Computed values

Formula	Case	Theory	Remark	Result
free-standing ZrO$_{2}$ slab (parent phase: monoclinic P21/c, orientation: (101), cation layers: 8)	3 H$_{2}$O adsorbed on each surface per 42 Å² cell	r2SCAN+rVV10	not checked against measurements	ECN of cation layer 1 from each surface, averaged over the two sides 6.2; ECN of cation layer 2 from each surface, averaged over the two sides 6.6; ECN of cation layer 3 from each surface, averaged over the two sides 6.6; ECN of cation layer 4 from each surface, averaged over the two sides 6.6
freestanding Hf$_{0.5}$Zr$_{0.5}$O$_{2}$ membrane with (111) faces and 5 cation layers, derived from the centrosymmetric Pbcn polymorph	Miller indices for a 4.9 × 5.7 × 5.2 Å cell, alternating Hf and Zr planes, relaxed in-plane lattice, areas of the as-cut cell, unpassivated	r2SCAN+rVV10	not checked against measurements; the film left that phase as it relaxed, and what it became depends on the search	ECN of cation layer 1 from each surface, averaged over the two sides 6.4; ECN of cation layer 2 from each surface, averaged over the two sides 6.7; ECN of cation layer 3 from each surface, averaged over the two sides 6.7
10-cation-layer free-standing (001) slab of α-PbO$_{2}$-structured GeO$_{2}$ (Pbcn)	4.3 x 5.3 x 4.8 Å reference cell for hkl, uncovered surfaces	r2SCAN+rVV10	not checked against measurements	ECN of cation layer 1 from each surface, averaged over the two sides 4.8